compound	space group	system	method	remark	result
wurtzite GaN	P6_3mc	N–N complex (N_{i}–N_{i}), charge 0, C1 symmetry, local vibrational mode: the 3rd highest of 7 found about its light atoms	r2SCAN meta-GGA	-	mode kinetic energy fraction on N at 1.36 Å from the defect's N 0.40; fraction of the mode's kinetic energy on one of the two N atoms of the defect 0.38; E_kin(atom)/E_kin(mode) for the other of the two N atoms in the defect 0.20; vibration angle from the c-axis for one of the two defect N atoms 86 °
surface-fluorinated α-Al2O3(0001), 10.2 F nm⁻²	-	reaction Al(OiPr)* + 2 F* → Al vacancy + AlF2(OiPr)(g) at a top Al atom (originally bonded to 3 F and 3 O), restructured surface, 1.37 nm² supercell	rev-vdW-DF2//r2SCAN+rVV10	not checked against measurements; the surface has many rebuilt forms, and lower ones may exist	ΔE_des of the etch product 5.18 eV
dissociation of adsorbed CH3OH to adsorbed CH3O and H on Ru(0001) with 2.5 preadsorbed acetylacetonate ligands per nm²	-	1.59 nm² cell, acac: acetylacetonate	r2SCAN+rVV10//rev-vdW-DF2	the same calculation in rev-vdW-DF2 missed its lab check on clean surfaces' barriers; the clean surface's cell may differ in width	ΔE_TS relative to the clean surface (gas-phase reference for both) -0.10 eV
B diffusion along the coincidence interface of Ru(0001) with N-terminated TiN(111)	-	16:13 lattice match, 13.9° rotation, strains of 0.3% and 0.3% in TiN	r2SCAN meta-GGA	this method missed its lab check; an idealized interface	barrier to interstitial diffusion of B along [2-1-10] 1.41 eV; barrier to interstitial diffusion of B along [01-10] 1.41 eV
oxygen grain boundary diffusion in fcc silver at the Σ9 (221)[1-10] symmetric tilt GB	-	-	r2SCAN meta-GGA	this method missed its lab check	[1-10] diffusion activation energy, migration plus any defect formation 0.17 eV; [11-4] diffusion activation energy, migration plus any defect formation 0.90 eV; activation energy in the easiest direction minus the bulk value -0.30 eV; segregation-corrected activation energy difference, Q_gb + E_seg − Q_bulk (easiest direction) -0.96 eV
SnCu3	Pmmn	D0ₐ-type (b < c < a), shear on the (010) plane in the [100] direction, all other stresses relaxed to zero	r2SCAN meta-GGA	-	lowest phonon frequency at 14% shear strain (small-supercell wavevectors, translational modes excluded, negative if imaginary) 1.72 THz
Nb2N	P-31m	Os interstitial (Os_{i})	r2SCAN meta-GGA	not checked against measurements	Os defect formation energy (reference: elemental bulk Os) 5.13 eV
atomic Si on the Rh(110) surface	-	1.6 Si atoms/nm², most stable site	RPBE on rescaled rev-vdW-DF2 geometries	the same calculation in rev-vdW-DF2 missed its lab check on pure metals	adsorption energy of Si referenced to solid Si, negative if exothermic -1.79 eV
wurtzite Al0.75Sc0.25N with Si on 6.25% of the cation sites and compensating vacancies on 2.08% of the cation sites	-	(0001) film at -2% biaxial strain, one quasi-random Al32Sc12Si3N48 cell, uniform polarization reversal through the layered hexagonal structure	r2SCAN meta-GGA	the same calculation in r2SCAN+rVV10 missed its lab check; real films switch at far lower fields	intrinsic coercive field for forward switching, from the steepest slope of the energy path 34.8 MV/cm; intrinsic coercive field from the maximum slope of the switching path, backward 36.0 MV/cm
In-Zn-O in the amorphous phase (In:Zn at. ratio 1:2)	-	O atom (bonded to 3 Zn; 3.80 Å from the defect) at interstitial H (charge -1; as a hydroxyl; nearest metals Zn at 2.2 Å, Zn at 2.5 Å, Zn at 2.6 Å, In at 2.8 Å and In at 2.9 Å)	HSE06 on r2SCAN geometries	such values missed their lab check; a learned potential made the glass; it may ionize in a larger cell; metals trap two of the electrons, and in HSE06 such forms are almost never as stable as charge +1	¹⁷O NMR quadrupolar coupling parameter C_Q 3.92 MHz
wurtzite Al0.67Sc0.33N(0001) capacitor with short-circuited Mo(110) electrodes	-	8 cation planes thick, ordered alloy with zigzag chains of the rarer cation, bcc Mo strained to fit the film, abrupt single-domain model, with 1/3 N added for each outermost cation at its top interface, polarized toward the top interface	TASK on r2SCAN+rVV10 geometries	not checked against measurements	top-contact Schottky barrier for electrons minus that of the stoichiometric contact 0.16 eV
Mo occupying Si sites at the (131) twin plane in C54 TiSi2	-	2.74 solute atoms per nm², axes named a < b < c	LAK + Landauer transport	the same calculation in r2SCAN missed its lab check on pure metals' clean boundaries; may not be converged	excess specific resistance relative to the clean boundary 0.37 fΩ m²; resistance–area product (RA) 2.28 fΩ m²; R̄ 58.8 %; ballistic Landauer conductance per unit area 0.2584 ×10¹⁵ S/m²
N dangling bond (backed by two Si) with added H near the interface of SiO2 on Si3N4 (model 2)	-	a-Si3N4 side of interface 2, d = 2.9 Å	HSE06 hybrid DFT	one site in one model; a lower structure may be missing; not checked against measurements	binding energy of H relative to a free H atom (positive if bound), charge state 0 before and after binding 5.16 eV; hydrogen binding energy (positive when bound, relative to the free atom) for E_F at the top of the valence band of amorphous Si3N4 5.16 eV; energy gain on capture of a free H atom (positive if bound), Fermi level at the centre of the a-Si3N4 gap 4.02 eV; binding energy with respect to atomic H (positive = exothermic binding) at E_F = E_C of amorphous Si3N4 1.80 eV
S vacancy near the interface of amorphous HfO2 on monolayer MoS2	-	depth 1.5 Å in the MoS2 monolayer from interface 1, 3 Mo neighbours	HSE06+D3(BJ)	one site in one model; a nearby site is lower; a lower state of another sort isn't counted; a broken-symmetry spin state; this method missed its lab check	effective correlation energy U_eff at charge state 0 1.24 eV; effective correlation energy U_eff at charge state -1 0.55 eV
an N vacancy near the interface of Si3N4 on GaN(1-100)	-	3.5 Å into the amorphous Si3N4 from interface 2, at a site bonded to 3 Si	r2SCAN meta-GGA	one site in one model; shallow levels aren't counted	stable charge state for E_F from E_V to E_C in GaN 1 e
thermal ALD of HfSi with HfBr4 precursor followed by SiH4 co-reactant on HfSi(210) (Si termination, cell with b < c < a)	-	doses: 10 Pa for 2 s then 100 Pa for 10 s, with 5 s purges	a mean-field microkinetic model on r2SCAN+rVV10//rev-vdW-DF2 (worse than guessing on published processes)	this model missed its lab check; some by-products' volatility is assumed; no growth of HfSi; that may be false, as this functional puts deposition too far uphill	net growth per cycle (GPC) of Hf at 400 °C 0.00 atoms/nm²; net growth per cycle (GPC) of Si at 400 °C 0.00 atoms/nm²
AlOs	Pm-3m	vacancy-mediated migration of W, substituting for Al, as a complex with a vacant Al site	optB86b-vdW on r2SCAN geometries	the same calculation in r2SCAN missed its lab check	diffusion activation energy at constant vacancy concentration 5.16 eV
non-crystalline In–Ga–Zn oxide with [In]:[Ga]:[Zn] = 1:2:1	-	Zn atom (bonded to 4 O; 3.81 Å from the defect) at interstitial H (charge -1; as H on metal; nearest metals Zn at 1.7 Å, Ga at 1.9 Å, Zn at 2.4 Å, Ga at 2.5 Å and In at 3.4 Å)	HSE06 on r2SCAN geometries	such values missed their lab check; a learned potential made the glass; usually not the lowest form at this charge	⁶⁷Zn C_Q 34.6 MHz
Ga-Zn-O in the amorphous phase (Ga:Zn at. ratio 2:1)	-	O atom (bonded to 2 Ga and 1 Zn; 3.41 Å from the defect) at interstitial H (charge -1; as a hydroxyl; nearest metals Zn at 2.3 Å, Ga at 2.5 Å, Ga at 3.1 Å, Zn at 3.4 Å and Ga at 3.4 Å)	r2SCAN meta-GGA	not checked against measurements; a learned potential made the glass; metals trap two of the electrons; without the cell's charged background, about 0.2 eV higher per unit of positive charge; with the core hole its sign may differ	O 1s binding energy shift in the initial-state approximation, relative to the O mean in the pristine film -0.44 eV; ΔE_B(O 1s, initial state) with respect to the same site in the defect-free cell -0.27 eV
interstitial H in amorphous In-Y oxide (In:Y = 5:1)	-	-	DD-PBE0	a learned potential made the glass; not checked against measurements; some of its traps are shallow in r2SCAN, and may ionise in a larger cell	SD of the (+1/-1) CTL over sites 0.20 eV; σ[ε(+1/-1)] over sites, any downhill hops included for each charge state 0.20 eV
a 5-layer stack of BN in Ab Ca Bc Ca Ac stacking	-	sites lettered from the bottom, anions in capitals	optB86b-vdW	not checked against measurements; this method probably binds layers somewhat too strongly	interlayer binding energy per interface 25.49 meV Å⁻²
bare β-Ga2O3(010)	-	surface Ga atom (bonded to 5 O; 1.7 Å below the adsorbate-free surface's top heavy atom) beside reacted TaCl5 (split into Cl4Ta (on Ga and O) and Cl (on Ga)), coverage 0.73 per nm²	r2SCAN+rVV10	the surface is metastable, as it has a lower form; other products may be lower	shortest Ga–O bond length 1.87 angstrom; distance from Ga to its farthest bonded O neighbor 2.04 angstrom
AlClI2 adsorbed on Al/Co-terminated CoAl(110) precovered with 6.6 Cl per nm²	-	0.91 nm² cell	RPBE//rev-vdW-DF2	the same calculation in rev-vdW-DF2 missed its lab check on clean surfaces; the layer rearranges into a higher form than its reference, and a lower one may exist	binding energy to the surface (negative if bound) 0.74 eV
cyclo[CH2CH2CH2CH2CH2]* on Al/Ru-terminated RuAl(110)	-	-	detailed balance with unit sticking on r2SCAN+rVV10//rev-vdW-DF2	the same calculation in rev-vdW-DF2 missed its lab check on binding energies; the slab's lower magnetic state isn't used	desorption rate constant at 200 °C, log10(k/s⁻¹) 7.9; desorption rate constant at 300 °C, log10(k/s⁻¹) 9.4; desorption rate constant at 400 °C, log10(k/s⁻¹) 10.4